Within PET-OMat-S (machine-learned potential), tetragonal AlCFeNi2 in P4/mmm (remark: without LO-TO splitting) is found to have a highest-frequency Γ mode without LO–TO splitting of 667 cm^-1. Within DFT (PBEsol), Li2UO4 in I4/mmm (remark: without LO-TO splitting) is found to have a highest-frequency Γ mode without LO–TO splitting of 764 cm^-1. Within DFT (PBEsol), tetragonal Ag5Lu4Zr in P4/mmm (remark: without LO-TO splitting) is found to have a highest-frequency Γ mode without LO–TO splitting of 150 cm^-1. hexagonal AlGaRh2Ti2 in P-6m2 was studied in MACE-MPA-0 (machine-learned potential) (remark: without LO-TO splitting), where its highest-frequency Γ mode without LO–TO splitting equals 308 cm^-1. Within Stillinger-Weber (force field), trigonal HgSSeZn in P3m1 (remark: without LO-TO splitting) is found to have a highest-frequency Γ mode without LO–TO splitting of 409 cm^-1. tetragonal Co2IrSc in P4/mmm was studied in MACE-MPA-0 (machine-learned potential) (remark: without LO-TO splitting), where its highest-frequency Γ mode without LO–TO splitting equals 254 cm^-1. tetragonal AgPt6Zr in P4/mmm was studied in EAM (force field) (remark: without LO-TO splitting), where its highest-frequency Γ mode without LO–TO splitting equals 193 cm^-1. Within hybrid DFT (HSE06), Sc4Pd3In in R-3m (remark: without LO-TO splitting) is found to have a highest-frequency Γ mode without LO–TO splitting of 238 cm^-1. Within BEEF-vdW, cubic RhTaW2 in Fm-3m (remark: without LO-TO splitting) is found to have a highest-frequency Γ mode without LO–TO splitting of 185 cm^-1. Within SevenNet-l3i5 (machine-learned potential), Heusler InNi2U (+1.2% biaxial strain parallel to (001)) (remark: without LO-TO splitting) is found to have a highest-frequency Γ mode without LO–TO splitting of 153 cm^-1. Within PET-MAD-S 1.6+D3(BJ) (machine-learned potential), C7H6N4Te3 in P-1 (remark: without LO-TO splitting) is found to have a highest-frequency Γ mode without LO–TO splitting of 3163 cm^-1. Within PET-OMat-S (machine-learned potential), Y3Ni3Cd2N2 in R-3m (remark: without LO-TO splitting) is found to have a highest-frequency Γ mode without LO–TO splitting of 527 cm^-1. Within DFT (PBEsol), monoclinic SSc6SnTe4 in C2/m (remark: without LO-TO splitting) is found to have a highest-frequency Γ mode without LO–TO splitting of 340 cm^-1. Within DFT (PBEsol), rhombohedral CuK5P2 in R-3m (remark: without LO-TO splitting) is found to have a highest-frequency Γ mode without LO–TO splitting of 337 cm^-1. hexagonal Fe3GeMn2 in P63/mmc was studied in PET-OMat-S (machine-learned potential) (remark: without LO-TO splitting), where its highest-frequency Γ mode without LO–TO splitting equals 373 cm^-1. Within MACE-MPA-0 (machine-learned potential), tetragonal Al5Cu3NiRh in P4mm (remark: without LO-TO splitting) is found to have a highest-frequency Γ mode without LO–TO splitting of 340 cm^-1.